Computed values

* Ge$_4$N$_4$OS [Cm], -2% strain applied along the [010] axis: LDA lattice parameter along the a axis 5.737 angstrom, b 9.645 angstrom, c lattice constant 5.084 angstrom, ρ 4.659 g/cc, average nearest-neighbor distance 1.833 angstrom, minimum first-shell distance around O 1.751 angstrom
* InGa$_3$Al$_2$N$_6$ [Cm], under biaxial strain of -1% in the (001) plane: r2SCAN lattice parameter along the a axis 16.64 angstrom, b 3.175 angstrom, c lattice constant 5.238 angstrom, ρ 5.544 g/cc, average nearest-neighbor distance 1.917 angstrom, minimum first-shell distance around Ga 1.892 angstrom
* Ti$_7$V [P-6m2], under biaxial strain of +2% in the (0001) plane: PBEsol lattice parameter along the a axis 2.932 angstrom, c lattice constant 17.80 angstrom, ρ 4.839 g/cc, average nearest-neighbor distance 2.771 angstrom, minimum first-shell distance around V 2.677 angstrom, longest V–X distance (X = first-shell neighbor) 2.932 angstrom
* NiMn$_6$SnO$_{12}$ [Cm]: PBE+U lattice parameter along the a axis 10.69 angstrom, b 7.376 angstrom, c lattice constant 7.548 angstrom, conventional unit cell angle β 134.2 deg
* TiSiO4 [P2]: PBEsol lattice parameter along the a axis 5.821 angstrom, b 5.332 angstrom, c lattice constant 9.235 angstrom, ρ 2.432 g/cc, average nearest-neighbor distance 1.676 angstrom, conventional unit cell angle β 90.10 deg
* BiFeO$_3$ (bismuth ferrite) [R3m]: PBEsol lattice parameter along the a axis 5.439 angstrom, c lattice constant 6.898 angstrom, ρ 8.819 g/cc, average nearest-neighbor distance 1.989 angstrom; vs experiment: BiFeO3 (R3c): density = 8.31 g/cm³ (polycrystal, pycnometer)
* Zr$_3$Se$_4$Te$_2$ [C2/m], pressure: 1.5 GPa: PBE lattice parameter along the a axis 6.594 angstrom, b 11.42 angstrom, c lattice constant 6.443 angstrom, ρ 5.783 g/cc, average nearest-neighbor distance 2.728 angstrom, ⟨d$_{NN}$⟩ (Zr site, 6-fold coordination) 2.760 angstrom
* RbCuMnN$_2$ [P-4m2], pressure: 4.5 GPa: PBE lattice parameter along the a axis 3.549 angstrom, c lattice constant 6.215 angstrom, ρ 4.919 g/cc, average nearest-neighbor distance 2.153 angstrom, minimum first-shell distance around Mn 1.978 angstrom, longest Mn–X distance (X = first-shell neighbor) 1.978 angstrom